Calculated properties

Within DFT (r2SCAN), Al₁₅Rh₇Ti₈ in #44 is found to have a bulk modulus K of 159 GPa.

mullite-type Ga₄Bi₂O₉ was studied in hybrid DFT (HSE06), where its E_f equals -1.7 eV atom⁻¹.

The (101̄1) surface plane of Ga₃CuTi₅ in #193 was studied in DFT (r2SCAN), where its specific surface energy equals 1.9 J/m^2.

Within r²SCAN, with HSE06's ε∞, Gd2ZrO5 in P21/c is found to have a highest Γ-point phonon frequency including LO–TO splitting of 733 cm-1 and a largest principal refractive index of 2.06.